We ran r2SCAN with HSE06 band edges on a Ba interstitial in orthorhombic Ba2VN3 in Cmce, orthorhombic (remark: further charges may be stable) and found that its trap depth E_c − E_t (1+/2+) is 0.18 eV. When a rhombohedral RbLaS2(0001)/silica(101) [I-42d] stack is calculated with r2SCAN+rVV10, the work of separation is 0.09 J m-2, the minimum atom–atom distance between film and substrate is 3.12 Å and the interface dipole potential step ΔV is -0.18 eV. We ran r²SCAN on a film of a-Al0.8Ge0.2O1.6 on gallium nitride (remark: a learned potential made the glass) and found that its dielectric layer mass density is 3.375 g/cm3 and its ε_∞ of the gate dielectric is 2.780. When monoclinic SrMn3(BO3)4 in C2, monoclinic is calculated with r2SCAN+U shifted to the HSE06 gap, the α_direct at λ = 589 nm is 15 per μm. We ran r²SCAN on monoclinic Ba(SCN)Cl in P21/m, monoclinic (temperature: 300 K) and found that its lattice thermal conductivity along the b axis is 1.7 W m-1 K-1 and its lattice thermal conductivity along the c axis is 0.97 W m-1 K-1. When monoclinic Mg3ZnAl in C2/m, monoclinic is calculated with r²SCAN, the elastic anisotropy (universal index) is 2.6. We ran r²SCAN on the 193Ir Mössbauer spectrum of trigonal Ba3Lu2IrO9 in P-3m1, trigonal and found that its Ir quadrupole splitting is 0.25 mm/s, its EFG V_zz (Ir) is 1.59 ×10²¹ V/m² and its EFG asymmetry parameter η at the Ir site is 0.37. When La6In2N in Fm-3m is calculated with r²SCAN, the DOS at E_F is 0.45 per eV per atom and the unrenormalised electronic heat capacity coefficient is 9.63 mJ/(mol K²). We ran r²SCAN on amorphous Sb33Se45Te22 and found that its static dielectric constant is 25.245. When the 193Ir Mössbauer spectrum of monoclinic Sr2Ir in C2/m, monoclinic is calculated with r²SCAN, the Ir quadrupole splitting is 0.83 mm/s, the EFG V_zz (Ir) is 4.73 ×10²¹ V/m² and the EFG asymmetry parameter η at the Ir site is 0.95. When a Ta antisite on the Al site in tetragonal AlTaO4 in I41md, tetragonal is calculated with r2SCAN with HSE06 band edges, the trap depth E_c − E_t (2-/1-) is 0.19 eV. We ran r2SCAN + SOC on YZr2Co2 in I4/mmm and found that its Y orbital moment for magnetization along the c axis is -0.004 Bohr magnetons, its Co orbital moment for magnetization along the c axis is 0.032 Bohr magnetons, its orbital moment per Y atom (M ∥ a) is -0.005 Bohr magnetons and its orbital moment per Co atom (M ∥ a) is 0.028 Bohr magnetons. When tetragonal La2RhIr3As4 in P-4m2, tetragonal is calculated with r²SCAN, the elastic anisotropy (universal index) is 0.61. When trigonal CsTlNpF6 in P312, trigonal is calculated with r²SCAN, the net spin moment is 0.33 Bohr magnetons per atom. We ran r²SCAN on Sc3PtN in Cmcm and found that its net spin moment is 0.00 Bohr magnetons per atom. When the 189Os Mössbauer spectrum of orthorhombic U2Os2Zn in Immm, orthorhombic is calculated with r²SCAN, the Os Mössbauer quadrupole coupling constant e²qQ is 32.19 mm/s, the EFG V_zz (Os) is 45.2 ×10²¹ V/m² and the EFG asymmetry parameter η at the Os site is 0.33.